r2SCAN+rVV10 run on NaLiMnS2 (Cm) finished: highest spin moment of any atom = 4.251 μB
r²SCAN run on S (sulfur) (P3221), +3% biaxial strain in the (11-20) plane (remark: doubtful) finished: m_e* = 0.74 m_e
PBEsol+DMFT run on intermetallic Ta2Ir3Co3 (Pm), on the lattice of Mo2Ir3Co3 finished: long-time d-shell moment in the paramagnet (maximum over sites) = 0.285 μB, maximum instantaneous local moment of a d shell = 1.481 μB, quasi-particle mass in units of the bare band mass = 1.345
HSE06 run on Zr2GaB (zirconium gallium boride) (R-3m), -1% biaxial strain in the (11-20) plane finished: computed band gap E_g = 0.00 eV
HSE06+D3(BJ) run on CuSiO3 (copper metasilicate) (Pmma), -2.4% biaxial strain in the (001) plane (remark: not the ground state) finished: highest spin moment of any atom = 0.747 μB
r2SCAN-L run on CsTlTaCl6 (P3m1), -1.5% biaxial strain in the (0001) plane finished: V/N = 27.8 Å³ per atom
HSE06 run on H8Fe3P2O12 (P21/c) finished: magnetic moment = 0.48 μB/atom
PET-OMat-S (machine-learned potential) run on intermetallic TaMnPtRh (I-4m2) finished: bulk modulus B = 173 GPa